Calculated properties

Formula	Space group	System	Functional	Remark	Surface energy per unit area [J/m²]
Hf2CCl2	P-3m1	(0001) surface	r²SCAN+D4	-	0.10
tetragonal TiZn2In	P4/mmm	(111)-oriented surface	r2SCAN	-	1.40
hexagonal CaPd5	P6/mmm	(30-31)-oriented surface	r2SCAN	-	1.41
Ta3Nb	Pm-3n	(211) surface	r2SCAN	-	2.50
Zn2HfTiN4	Cc	(101) surface	PBEsol	may be polar	1.21
Ta2CN	P63/mmc	(10-10) surface	r2SCAN	-	2.64
cubic TiNbRu2	Fm-3m	(331)-oriented surface	PBEsol	-	2.54
cubic Sr2AuSb	Fm-3m	(331)-oriented surface	r²SCAN+rVV10	-	0.70